| Compound | Symmetry | Theory | Result |
|---|---|---|---|
| monoclinic Ba₃LaAu₄ | Pm | DFT (r2SCAN) | bulk resistivity times mean free path along the axis where the product is largest 30.4 ×10⁻¹⁶ Ω m² |
| CaIr6Ge3Si | P-6m2 | DFT (r2SCAN) | bulk resistivity times mean free path along the axis where the product is largest 22.3 ×10⁻¹⁶ Ω m² |
| monoclinic SrAu₁₁Sn | C2/m | DFT (r2SCAN) | bulk resistivity times mean free path along the axis where the product is largest 22.0 ×10⁻¹⁶ Ω m² |
| triclinic TiNb₄V | P-1 | DFT (r2SCAN) | bulk resistivity times mean free path along the axis where the product is largest 11.9 ×10⁻¹⁶ Ω m² |
| monoclinic CaEu₂SbO₆ | P2₁/c | DFT (r2SCAN) | bulk resistivity times mean free path along the axis where the product is largest 625 ×10⁻¹⁶ Ω m² |
| monoclinic Rb₃PaNp₂Se₆ | C2/m | r²SCAN+rVV10 | bulk resistivity times mean free path along the axis where the product is largest 196 ×10⁻¹⁶ Ω m²; degree of spin polarization of the current 100 % |
| monoclinic Ca₂Co₂CP₂ | C2/m | DFT (r2SCAN) | bulk resistivity times mean free path along the axis where the product is largest 62.1 ×10⁻¹⁶ Ω m² |
| tetragonal AgSbSe₂ (silver antimony selenide) | I4₁/amd | DFT (r2SCAN) | bulk resistivity times mean free path along the axis where the product is largest 397 ×10⁻¹⁶ Ω m² |